Calculated properties

Calculations on LiHg2CdF8 (space group P-1) with r²SCAN yield a calculated Eg of 0.0 eV. With HSE, we obtain for HfPN3 (space group #15) a calculated Eg of 3.5 eV. Calculations on AlNSBr3 (space group #14) with HSE yield a calculated Eg of 2.7 eV. Calculations on HfPdSn (space group #186) with HSE yield a calculated Eg of 0.0 eV. Calculations on Zn2SiTe4 (space group I-42m) with HSE yield a calculated Eg of 2.0 eV. With HSE, we obtain for BiHgO2Cl (space group #11) a calculated Eg of 3.1 eV. Calculations on C2H7N9O3 (space group #2) with r2SCAN+rVV10 yield a calculated Eg of 3.3 eV. Calculations on SrEu2AsCl3 (space group #123) with HSE yield a calculated Eg of 1.1 eV. Calculations on RbCmS4 (space group #125) with r2SCAN+rVV10 yield a calculated Eg of 1.4 eV. With HSE, we obtain for C9H10N4O2S (space group P-1) a calculated Eg of 2.1 eV. With r²SCAN, we obtain for La2BiO5 (space group #14) a calculated Eg of 0.0 eV. With r²SCAN, we obtain for Mg2RhGe (space group R3m) a calculated Eg of 0.0 eV. Calculations on RbNpH2Br8 (space group #2) with HSE yield a calculated Eg of 1.8 eV. With HSE, we obtain for SrAu2GeSe4 (space group I222) a calculated Eg of 1.1 eV. Calculations on CsRbCl2F2 (space group I4mm) with HSE yield a calculated Eg of 4.7 eV. With HSE, we obtain for Tl3Sc2VSe6 (space group #12) a calculated Eg of 0.4 eV.